diffusion of the pair of substitutional Cl and a vacancy on Si sites along the (131) twin boundary in C54 TiSi2, with a the shortest axis and c the longest
functional: DFT (PBEsol)
remark: not checked against measurements
segregation energy from the same defect in bulk TiSi2 (negative if bound): -1.39 eV